First-principles data

formula, space group, case, theory, average DOS within approximately ±0.4 eV of the Fermi level [states/eV per atom]
AlY3N, "Pm-3m, no. 221", "indium-on-aluminum substitution (In_Al), substituted fraction x = 1/8", optB88-vdW, 0.385